Simulation summary

the gas-phase silylation IrCl3 + SiH2Cl2 → Ir(SiHCl2)Cl2 + HCl
functional: PW6B95-D3(BJ)//ωB97X-D3(BJ)
remark: not checked against measurements; strong spin-orbit coupling is left out
TS enthalpy at 298 K vs. separated reactants (triplet path, step 2 of 2): -50.9 kJ/mol

the gas-phase ligand exchange NiCp(NO) + Al(CH3)3 → Ni(CH3)(NO) + Al(CH3)2Cp
functional: PW6B95-D3(BJ)//ωB97X-D3(BJ)
remark: not checked against measurements; spin-contaminated
H(TS) − ΣH(isolated starting reactants) at 298 K for step 1 of 2 on the singlet path: -3.6 kJ/mol

PtH(CH₃)(cod)(g) + SiH₄(g) → PtH₂(cod)(g) + SiH₃CH₃(g), cod: 1,5-cyclooctadiene
functional: r²SCAN-D4//ωB97X-D3(BJ)
remark: not checked against measurements
H(TS) − ΣH(isolated starting reactants) at 298 K for step 2 of 2 on the singlet path: 76.3 kJ/mol

the gas-phase reaction Ru(C2H5)Cp(CO)2 + Si(NH2)4 → Ru(C2H5)(NH2)(CO)2 + Si(NH2)3(cyclo[CHCHCHCHCH]), second reactant: a molecular model of an amino group; surface modeled: silicon nitride
functional: r²SCAN-D4//ωB97X-D3(BJ)
remark: not checked against measurements; another of the model's groups binds in the highest saddle, which may lie too low
H(TS) − ΣH(isolated starting reactants) at 298 K for step 1 of 2 on the singlet path: 97.8 kJ/mol

gas-phase oxidative addition Pt(acac)2 + CH4 → PtH(acac)2(CH3), acac: acetylacetonate
functional: r²SCAN-D4//ωB97X-D3(BJ)
remark: the same calculation in ωB97M-V missed its lab check on activation energies
H(TS) − ΣH(isolated starting reactants) at 298 K for step 1 of 2 on the singlet path: 162.1 kJ/mol

gas-phase protolysis Ti(CH3)2Cp2 + HI → Ti(CH3)Cp2I + CH4
functional: PBE0-D3(BJ)//ωB97X-D3(BJ)
remark: the same calculation in ωB97M-V missed its lab check on activation energies
H(TS) − ΣH(isolated starting reactants) at 298 K for step 2 of 2 on the singlet path: -57.0 kJ/mol

the gas-phase silylation Ni(CH2CHCH2)Cp + Si2Cl6 → Ni(SiCl3)Cp + SiCl3CH2CHCH2
functional: r²SCAN-D4//ωB97X-D3(BJ)
remark: not checked against measurements; a far lower saddle may exist
H(TS) − ΣH(isolated starting reactants) at 298 K for step 1 of 2 on the singlet path: 115.9 kJ/mol

the gas-phase ligand exchange Ir(acac)(CO)2 + TiCl4 → IrCl(CO)2 + Ti(acac)Cl3, acac: acetylacetonate
functional: ωB97M-V//ωB97X-D3(BJ)
remark: not checked against measurements
H(TS) − ΣH(isolated starting reactants) at 298 K for step 2 of 2 on the singlet path: -42.0 kJ/mol

ligand-exchange pathway from ReF₆ + BCl₃ to ReClF₅ + BCl₂F in the gas phase
functional: PBE0-D3(BJ)//ωB97X-D3(BJ)
remark: not checked against measurements; strong spin-orbit coupling is left out
relative enthalpy of the transition state at 298 K, doublet path, step 1/2, versus separated reactants: 85.3 kJ/mol

the gas-phase ligand exchange Rh(acac)(cod) + AlI3 → Rh(cod)I + Al(acac)I2, acac: acetylacetonate, cod: 1,5-cyclooctadiene
functional: PW6B95-D3(BJ)//ωB97X-D3(BJ)
remark: not checked against measurements; a far lower saddle may exist
H(TS) − ΣH(isolated starting reactants) at 298 K for step 1 of 2 on the singlet path: -49.0 kJ/mol

the gas-phase oxidative addition IrCl3 + SiH2Cl2 → IrH(SiHCl2)Cl3
functional: PBE0-D3(BJ)//ωB97X-D3(BJ)
remark: the same calculation in ωB97M-V missed its lab check on activation energies; strong spin-orbit coupling is left out
TS enthalpy at 298 K vs. separated reactants (triplet path, step 2 of 2): -77.5 kJ/mol

vapor-phase oxidative addition (OA) step RhH(PF₃)₃ + H₂ → RhH₃(PF₃)₃
functional: PW6B95-D3(BJ)//ωB97X-D3(BJ)
remark: the same calculation in ωB97M-V missed its lab check on activation energies; DFT didn't confirm the whole path
H(TS) − ΣH(isolated starting reactants) at 298 K for step 2 of 2 on the singlet path: -11.9 kJ/mol

ligand exchange Co(acac)2 + SiH₂I₂ → Co(acac)I + SiH₂IOC(CH₃)(CHC(CH₃)(O)) in the gas phase, acac: acetylacetonate
functional: r²SCAN-D4//ωB97X-D3(BJ)
remark: not checked against measurements
enthalpy of TS 2 of 2 at 298 K relative to the separated reactants, quartet surface: 15.6 kJ/mol

gas-phase ligand exchange Pt(MeCp)(CH3)3 + Al(C2H5)3 → Pt(C2H5)(MeCp)(CH3)2 + Al(C2H5)2(CH3)
functional: PBE0-D3(BJ)//ωB97X-D3(BJ)
remark: not checked against measurements; a lower saddle may exist
H(TS) − ΣH(isolated starting reactants) at 298 K for step 1 of 2 on the singlet path: 54.4 kJ/mol

ligand-exchange pathway from SnCl₂ + BBr₃ to SnBrCl + BBr₂Cl in the gas phase
functional: PBE0-D3(BJ)//ωB97X-D3(BJ)
remark: not checked against measurements
H(TS) − ΣH(isolated starting reactants) at 298 K for step 1 of 2 on the singlet path: -17.5 kJ/mol

PtH(CH₃)(cod)(g) + AlH₃(g) → PtH₂(cod)(g) + AlH₂(CH₃)(g), cod: 1,5-cyclooctadiene
functional: r²SCAN-D4//ωB97X-D3(BJ)
remark: not checked against measurements; one step's saddle wasn't found in DFT
H(TS) − ΣH(isolated starting reactants) at 298 K for step 1 of 2 on the singlet path: -67.9 kJ/mol

ligand-exchange pathway from Co(CH₂CHCH₂)(CO)₃ + BCl₃ to CoCl(CO)₃ + BCl₂CH₂CHCH₂ in the gas phase
functional: ωB97M-V//ωB97X-D3(BJ) (ωB97X-V for some structures)
remark: not checked against measurements; part of the path wasn't followed, so the barrier may be higher
H(TS) − ΣH(isolated starting reactants) at 298 K for step 2 of 2 on the singlet path: -7.2 kJ/mol

gas-phase protolysis Pt(MeCp)(CH3)2Cl + HCl → Pt(MeCp)(CH3)Cl2 + CH4
functional: ωB97M-V//ωB97X-D3(BJ)
remark: this method missed its lab check on activation energies
H(TS) − ΣH(isolated starting reactants) at 298 K for step 1 of 2 on the singlet path: 123.3 kJ/mol

ligand-exchange pathway from RhHCl₂ + SiH₄ to RhH₂Cl + SiH₃Cl in the gas phase
functional: PBE0-D3(BJ)//ωB97X-D3(BJ)
remark: not checked against measurements; DFT didn't confirm the whole path; the saddle lies below the separated products; part of the path wasn't followed, so the barrier may be higher
Δ‡H at 298 K referenced to the separated reactants (singlet reaction path): -103.0 kJ/mol

the gas-phase ligand exchange MoO2(acac)2 + BCl3 → MoO2(acac)Cl + BCl2OC(CH3)(CHC(CH3)(O)), acac: acetylacetonate
functional: PBE0-D3(BJ)//ωB97X-D3(BJ)
remark: not checked against measurements; part of the path wasn't followed, so the barrier may be higher
Δ‡H at 298 K referenced to the separated reactants (singlet reaction path): 25.2 kJ/mol

ligand-exchange pathway from MoOF₄ + BCl₃ to MoOClF₃ + BCl₂F in the gas phase
functional: ωB97M-V//ωB97X-D3(BJ)
remark: not checked against measurements
H(TS) − ΣH(isolated starting reactants) at 298 K for step 2 of 2 on the singlet path: 9.5 kJ/mol

gas-phase reaction Ru(cyclo[CHCHCHCHN])(EtCp) + SiH(OSiH3)3 → RuH(cyclo[CHCHCHCHN]) + Si(OSiH3)3(cyclo[C(CH2CH3)CHCHCHCH]), second reactant: a molecular model of a hydride; surface modeled: silica
functional: PW6B95-D3(BJ)//ωB97X-D3(BJ)
remark: not checked against measurements
H(TS) − ΣH(isolated starting reactants) at 298 K for step 2 of 2 on the singlet path: 209.5 kJ/mol

gas-phase ligand exchange Ta((CH3)3CN)(N(CH3)2)3 + SiH2I2 → Ta((CH3)3CN)(N(CH3)2)2I + SiH2IN(CH3)2
functional: r²SCAN-D4//ωB97X-D3(BJ)
remark: not checked against measurements; a far lower saddle may exist
H(TS) − ΣH(isolated starting reactants) at 298 K for step 2 of 2 on the singlet path: -14.2 kJ/mol

the gas-phase protolysis Pt(CH3)2(cod) + PH3 → Pt(CH3)(PH2)(cod) + CH4, cod: 1,5-cyclooctadiene
functional: r²SCAN-D4//ωB97X-D3(BJ)
remark: the same calculation in ωB97M-V missed its lab check on activation energies
H(TS) − ΣH(isolated starting reactants) at 298 K for step 2 of 2 on the singlet path: 93.1 kJ/mol

vapor-phase oxidative addition (OA) step RuCl₄ + N₂H₄ → Ru(NH₂)₂Cl₄
functional: r²SCAN-D4//ωB97X-D3(BJ) (ωB97X-V for some structures)
remark: the same calculation in ωB97M-V missed its lab check on activation energies; DFT didn't confirm the whole path; a ground state's spin is unsure; spin-contaminated; a lower saddle may exist
H(TS) − ΣH(isolated starting reactants) at 298 K for step 1 of 2 on the singlet path: -96.1 kJ/mol

gas-phase ligand transfer Ir(acac)(CO)₂ + AlH(CH₃)₂ -> IrH(CO)₂ + Al(acac)(CH₃)₂, acac: acetylacetonate
functional: PBE0-D3(BJ)//ωB97X-D3(BJ)
remark: not checked against measurements; a lower saddle may exist
H(TS) − ΣH(isolated starting reactants) at 298 K for step 2 of 2 on the singlet path: -129.8 kJ/mol

gas-phase protolysis Pt(CH3)2CpI + HI → Pt(CH3)CpI2 + CH4
functional: PBE0-D3(BJ)//ωB97X-D3(BJ)
remark: the same calculation in ωB97M-V missed its lab check on activation energies
H(TS) − ΣH(isolated starting reactants) at 298 K for step 2 of 2 on the singlet path: 88.3 kJ/mol

gas-phase reaction Ru(C2H5)Cp(CO)2 + HOSiH2OSiH2OH → Ru(OSiH2OSiH2OH)Cp(CO)2 + C2H6, path: proton relay through the neighboring OH; second reactant: a molecular model of a pair of neighbouring silanols; surface modeled: silica
functional: ωB97M-V//ωB97X-D3(BJ)
remark: not checked against measurements; DFT didn't confirm the whole path; the direct proton transfer may be lower
H(TS) − ΣH(isolated starting reactants) at 298 K for step 1 of 2 on the singlet path: 111.2 kJ/mol

gas-phase reaction W(NH₂)₃Cl₃ + NH₃ → W(NH₂)₄Cl₂ + HCl
functional: CCSD(T)//ωB97X-D3(BJ)
remark: the same calculation in ωB97M-V missed its lab check on activation energies; its basis overbinds saddles with such heavy atoms, so the barrier is probably too low
H(TS) − ΣH(isolated starting reactants) at 298 K for step 2 of 2 on the singlet path: 27.5 kJ/mol

the gas-phase insertion MoH2(EtCp)2 + SiH2 → MoH(EtCp)2(SiH3)
functional: PW6B95-D3(BJ)//ωB97X-D3(BJ)
remark: the same calculation in ωB97M-V missed its lab check on activation energies
H(TS) − ΣH(isolated starting reactants) at 298 K for step 1 of 2 on the singlet path: -112.6 kJ/mol

ligand-exchange pathway from SnCl₂ + SiF₄ to SnClF + SiClF₃ in the gas phase
functional: ωB97M-V//ωB97X-D3(BJ)
remark: not checked against measurements
H(TS) − ΣH(isolated starting reactants) at 298 K for step 1 of 2 on the singlet path: 47.4 kJ/mol

the gas-phase ligand exchange Hf(N(CH3)2)3Cp + AlH3 → HfH(N(CH3)2)3 + AlH2Cp
functional: ωB97M-V//ωB97X-D3(BJ)
remark: not checked against measurements
H(TS) − ΣH(isolated starting reactants) at 298 K for step 1 of 2 on the singlet path: -10.8 kJ/mol